DFT results

InGaZnO4 in the amorphous phase, O atom (of a hydroxyl; neighbours Ga at 1.88 Å (which has 4 O), Ga at 2.06 Å (6 O), In at 2.57 Å (6 O); H at 1.015 Å; 1.01 Å from the defect) at interstitial H (charge -1; as a hydroxyl; nearest metals Ga at 2.4 Å, Ga at 2.5 Å, Ga at 2.7 Å, In at 2.8 Å and Ga at 2.9 Å) by LAK ΔSCF on r²SCAN geometries (remark: a learned potential made the glass; it may ionize in a larger cell; metals trap two of the electrons, and in HSE06 such forms are almost never as stable as charge +1; without the cell's charged background, about 0.2 eV higher per unit of positive charge) → O 1s binding energy relative to the average for oxygen in the defect-free film 1.44 eV